Simulation summary

With DFT (LDA), we obtain for AgY$_{2}$Mg in P4/mmm (remark: doubtful: it includes the strain energy of another functional's geometry) a ΔE$_{f}$ of -0.20 eV per atom.

With DFT (r2SCAN), we obtain for HfS$_{2}$ in Fd$\bar{3}$m a ΔE$_{f}$ of -1.82 eV per atom.

Calculations on ScYN$_{2}$ in Pmmm with SCAN yield a ΔE$_{f}$ of -2.07 eV per atom.

With r2SCAN+SOC, we obtain for a (0001)-oriented surface of Zn$_{3}$Zr in P6$_{3}$/mmc (10.8 Å film) a vacuum work function of 3.86 eV.

With hybrid DFT (HSE06), we obtain for a (10$\bar{1}$0)-oriented surface of RuSc$_{6}$Ge$_{2}$ in P$\bar{6}$2m (12.5 Å film) a calculated band gap of 0.00 eV.

Calculations on a (110)-oriented surface of ordered In$_{0.5}$Ga$_{0.5}$As$_{0.5}$Sb$_{0.5}$ in P4mm (16.1 Å film) with r2SCAN+SOC yield an electronic density of states near the Fermi level (within about 0.2 eV) of 0.279 states/eV per atom.

With DFT (r2SCAN), we obtain for a neutral vacancy on the Co sublattice ($\mathrm{V_{Co}}$) in Co$_{6}$NbTi in Fm$\bar{3}$m (32-atom cell) a mean radial displacement of the defect's first coordination shell (positive outward) of -0.025 Å and a largest displacement of a host atom of 0.111 Å.

With r2SCAN+SOC, we obtain for Au substituting for Pt in LiLaPtSn in F-43m (1 in 8) a substitution energy of 1.04 eV.

Calculations on a neutral Ga-on-Al antisite (8-fold site) in Au3GaAl2 in P21/m (24-atom cell, from the pure elements) with DFT (PBEsol) yield a formation enthalpy of 0.38 eV.

With DFT (PBEsol), we obtain for a (111)-oriented surface of Co$_{6}$BSn$_{2}$ in Fm$\bar{3}$m (12.9 Å film) an electronic density of states near the Fermi level (within about 0.2 eV) of 1.191 states/eV per atom, a spin polarisation near the Fermi level of -48.29 % and a largest local spin magnetic moment μ$_{spin}$ of 0.866 Bohr magnetons.

With DFT (PBEsol), we obtain for a (110)-oriented surface of CuNiY in Pmma (9.4 Å film) a surface energy γ of 1.40 J/m^2.

Calculations on a slab cut parallel to the (110) plane of GaCuNiRh (about 8 Å thick) with DFT (PBEsol) yield a vacuum work function of 4.96 eV.

Calculations on a (110)-oriented surface of SnTa$_{8}$ in I4/mmm (20.8 Å film) with MS-B86bl yield a calculated band gap of 0.00 eV.

Calculations on a neutral vacancy on the Hf sublattice ($\mathrm{V_{Hf}}$) (next to 4 Hf and 12 Mn) in AlMn$_{8}$Hf$_{3}$ in P3m1 (36-atom cell) with DFT (r2SCAN) (remark: doubtful: the cells may be in different spin or electronic states, so their differences needn't come from the stated change) yield an electronic density of states near the Fermi level (within about 0.4 eV) of 0.868 states/eV per atom, a spin polarisation near the Fermi level of 8.98 %, a total spin magnetic moment of the cell of 4.746 Bohr magnetons and a largest local spin magnetic moment μ$_{spin}$ of 2.688 Bohr magnetons.

Calculations on Hf replacing Zn ($\mathrm{Hf_{Zn}}$) in stannite-type ZnCu$_{2}$GeTe$_{4}$ (1 in 4) with DFT (r2SCAN) yield a substitution energy of 0.38 eV.

With DFT (r2SCAN), we obtain for a (110)-oriented surface of Cu$_{2}$Pd$_{3}$W in P4/mmm (3.9 Å film) a mean NN distance of 2.549 Å, a height difference between the highest and lowest nuclei in the film of 2.047 Å and a minimum distance between any two atoms of 2.532 Å.

Calculations on Hf replacing Ca ($\mathrm{Hf_{Ca}}$) in CaF$_{2}$ in Fm$\bar{3}$m (1 in 8) with hybrid DFT (HSE06) yield a substitution energy of 5.47 eV.

With BEEF-vdW, we obtain for a neutral Ti antisite on the Al site ($\mathrm{Ti_{Al}}$) in Al$_{3}$CuTi$_{2}$ in P6$_{3}$/mmc (36-atom cell, from the pure elements) (remark: doubtful: it includes the strain energy of another functional's geometry) a formation enthalpy of 1.05 eV.

Calculations on Pt$_{2}$Y$_{3}$La$_{2}$ in P$\bar{1}$ with DFT (PBEsol) yield a mean atomic volume of 27.1 Å³ per atom.

Calculations on a neutral Bi antisite on the Sr site ($\mathrm{Bi_{Sr}}$) (site 3 of 3) in Bi$_{3}$Sr$_{7}$O$_{2}$ in I4/mmm (24-atom cell, from the pure elements) with DFT (PBEsol) yield a formation enthalpy of 1.97 eV.

With r2SCAN+rVV10, we obtain for a neutral vacancy on the Sb sublattice ($\mathrm{V_{Sb}}$) (11-fold site) in Cs$_{2}$Sb in Pnma (48-atom cell) a total spin magnetic moment of the cell of 0.996 Bohr magnetons.

Calculations on a neutral S antisite on the W site ($\mathrm{S_{W}}$) (site 1 of 2) in MoW$_{2}$TaS$_{8}$ in P1 (24-atom cell, from the pure elements) with optPBE-vdW (remark: doubtful: it includes the strain energy of another functional's geometry) yield a formation enthalpy of 4.67 eV.

Calculations on a (100)-oriented surface of PtCoFe$_{2}$ in I$\bar{4}$m2 (5.4 Å film) with hybrid DFT (HSE06) yield a vacuum work function of 4.31 eV.

With HSEsol, we obtain for Nb3Cu in Pm-3n a calculated band gap of 0.00 eV.

Calculations on ordered Al$_{1.5}$Ga$_{2.5}$C$_{3}$ in Pm with DFT (LDA) yield a calculated band gap of 0.59 eV.

Calculations on Ba3Li2ZnCd3Ga6 in C2 with hybrid DFT (HSE06) (remark: doubtful: it includes the strain energy of another functional's geometry) yield a ΔE$_{f}$ of -0.32 eV per atom.

Calculations on Hf2SeSTe2 in C2/m with DFT (LDA) (remark: doubtful: it includes the strain energy of another functional's geometry) yield a ΔH$_{mix}$ relative to HfSTe (P2/m) and HfSeTe (P2/m) of 3.294 meV atom⁻¹.

With DFT (PBEsol), we obtain for a neutral I antisite on the Hf site ($\mathrm{I_{Hf}}$) in HfCs$_{2}$BrI$_{5}$ in I4mm (36-atom cell, from the pure elements) a formation enthalpy of 6.08 eV.

Calculations on Pb replacing Al ($\mathrm{Pb_{Al}}$) in Al$_{2}$GaP$_{2}$As in I$\bar{4}$m2 (25% Pb) with hybrid DFT (HSE06) yield a calculated widest gap in the density of states around E$_{F}$ of 0.753 eV and a calculated electronic gap between occupied and empty levels of 0.000 eV.

Calculations on ordered In$_{0.2}$Ga$_{0.8}$As$_{0.2}$Sb$_{0.8}$ in Imm2 with DFT (r2SCAN) yield a harmonic average of the effective mass of holes over crystal directions of 0.053 mₑ.

With SevenNet-l3i5 (machine-learned potential), we obtain for the (11-20) surface of KRhTe2 in R3m (4.1 Å film) a surface energy γ of 0.31 J/m^2.

Calculations on SnHf$_{8}$ in I4/mmm with DFT (r2SCAN) yield a ΔE$_{f}$ of -0.11 eV per atom.